With r²SCAN+rVV10, we obtain for Ir_Rh in Rh2ZnGe (P4/mmm) (1 in 16) a substitution energy of 0.63 eV.

Calculations on Se_B (site 1 of 2) in beta-molybdenum diboride (R-3m) (1 in 16) with r²SCAN yield a substitution energy of 3.43 eV.

Calculations on As_C in Y2CBr2 (R-3m) (1 in 7) with DFT-LDA (remark: doubtful: it includes the strain energy of another functional's geometry) yield a substitution energy of -1.88 eV.

Calculations on In_Sn in antiperovskite Y3SnC (1 in 8) with AM05 (remark: doubtful: it includes the strain energy of another functional's geometry) yield a substitution energy of 0.47 eV.

Calculations on Si_As (site 2 of 2) in ordered InAs0.75Sb0.25 (I-42m) (1 in 12) with N12 yield a substitution energy of 1.47 eV.

Calculations on La_Hf in scheelite-type hafnium germanate (1 in 4) with r²SCAN+D3(BJ)-ATM (remark: doubtful: it includes the strain energy of another functional's geometry) yield a substitution energy of 3.68 eV.

Calculations on Cu substituting for Ni in MnNiN2 (I-42d) (1 in 8) with TM (remark: doubtful: it includes the strain energy of another functional's geometry) yield a substitution energy of 0.66 eV.

With DFT-LDA, we obtain for Cd_Cu in copper germanium sulfide (Imm2) (1 in 10) (remark: doubtful: it includes the strain energy of another functional's geometry) a substitution energy of 0.04 eV.

With r²SCAN, we obtain for Au_Ni (11-fold site) in Ni6HfGe4 (P-6m2) (1 in 18) a substitution energy of 1.23 eV.

Calculations on Pd_Ag (site 1 of 4) in Ag4Cu3Al (R3m) (1 in 16) with PET-MAD-S 1.6 (machine-learned potential) yield a substitution energy of -0.46 eV.

Calculations on Si_Mg in chalcopyrite magnesium germanium phosphide (1 in 8) with r²SCAN yield a substitution energy of 2.68 eV.

With N12, we obtain for Cd_Au (10-fold site) in Au2Cu2Sn (I4mm) (1 in 10) (remark: doubtful: it includes the strain energy of another functional's geometry) a substitution energy of 0.11 eV.

Calculations on Cl_Se (8-fold site) in Pd3Se2 (Cmcm) (1 in 12) with MACE-MPA-0 (machine-learned potential) yield a substitution energy of 0.43 eV.

With HSE, we obtain for Sb_S (site 1 of 4) in SnMoS2Se2 (P1) (1 in 12) (remark: doubtful: it includes the strain energy of another functional's geometry) a substitution energy of 0.07 eV.

With r²SCAN, we obtain for Li_Ga in BaZnGa (P-6m2) (1 in 8) a substitution energy of 0.79 eV.

With OFR2, we obtain for Sc_Te in h-gallium(II) telluride (1 in 16) (remark: doubtful: it includes the strain energy of another functional's geometry) a substitution energy of 1.85 eV.

With SOGGA, we obtain for Ti substituting for Nb (site 3 of 3) in Nb7Au (P4/mmm) (1 in 28) a substitution energy of -0.23 eV.

Calculations on Te_Se (3-fold site) in Sb8Se3 (C2/m) (1 in 9) with MS-PBEl (remark: doubtful: it includes the strain energy of another functional's geometry) yield a substitution energy of 0.08 eV.

Calculations on P substituting for C (site 1 of 8) in Zr3NbSi4C8 (Pm) (1 in 16) with AM05 (remark: doubtful: it includes the strain energy of another functional's geometry) yield a substitution energy of 0.84 eV.

Calculations on Au_Ag in MgLaAg2 (P6_3/mmc) (1 in 16) with mBEEF (remark: doubtful: it includes the strain energy of another functional's geometry) yield a substitution energy of -1.12 eV.

With r²SCAN, we obtain for Sn substituting for Se in stannite Cu2ZnGeSe4 (I-42m) (1 in 16) a substitution energy of 2.14 eV.

With SCAN, we obtain for Au_Cu in HfCu4Al (F-43m) (1 in 16) (remark: doubtful: it includes the strain energy of another functional's geometry) a substitution energy of -0.27 eV.

With GGA-PBEsol, we obtain for Pd_Ag in CaAg2O4 (I4_1/a) (1 in 8) a substitution energy of -0.47 eV.

With r²SCAN, we obtain for Sn_Ta in TaNbNi2Al4 (Cm) (1 in 4) a substitution energy of 0.98 eV.